Simulation summary

Crystal & Space group & Case & Theory & Density of states within about 0.4 eV of the Fermi energy [states/eV per atom] \\
\hline
orthorhombic NbMg$_2$O$_3$ & Immm & on the lattice of Mg2VO3 & optB88-vdW & 0.337 \\